DFT results

| compound | case | method | remark | result |
|---|---|---|---|---|
| *MoOCl4 → *MoCl4 + *O on CH3*-precovered Mo(321), 7.2 CH3* nm⁻² | cell cross-section 1.11 nm^2 | harmonic transition-state theory on RPBE//rev-vdW-DF2 | the layer rearranges into a higher form than its reference, and a lower one may exist; the barrier may be too high, as the path starts above the reactants' lowest state; the search may have missed a lower arrangement of the layer; may be too fast, as any rise to the separated fragments isn't counted; the reactant is unbound in this method, so this means little | log10 of the forward rate constant in s⁻¹ (200 °C) -0.9; log10 of the forward rate constant in s⁻¹ (300 °C) 1.7; log10 of the forward rate constant in s⁻¹ (400 °C) 3.5 |
| AlN | substitutional Zr impurity at the Al site, charge 0, spin 1/2, about Cs symmetry, nucleus: N with 3 Al at 1.85 to 1.87 Å and 1 Zr at 2.13 Å, 2.13 Å from the atom with the most spin | r2SCAN on HSE06 geometries | - | net spin on the atom (in its Voronoi cell) 0.055 electrons |